| crystal | case | functional | remark | smallest bond length d(Ru–C) [Å] | longest Ru-C bond distance [Å] | d(Ru–N_surf) [Å] | d(Ru–Si_surf) [Å] | perpendicular height above the outermost heavy atom of the adsorbate-free substrate [Å] |
|---|---|---|---|---|---|---|---|---|
| beta-Si3N4 (0001) (clean surface) | Ru atom (bonded to 7 C, and to N and Si of the surface) of intact adsorbed Ru(EtCp)2, surface concentration Γ = 0.67 nm⁻² | r2SCAN+rVV10 | the surface is metastable, as it has a lower form; partly dissociated, with a bond stretched by over 18% | 2.12 | 2.45 | 2.18 | 2.36 | 1.5 |